First-principles data

At the HSE06@PBE level, the (0001) surface plane of low quartz (SiO₂) (slab thickness = 9.1 Å) shows an electron affinity of 4.23 eV. Measurements on SiO2 (amorphous) find an electron affinity of 0.9 eV (298 K).
At the PBE level, a sheet of MoSe₂ shows an electron affinity of 3.87 eV.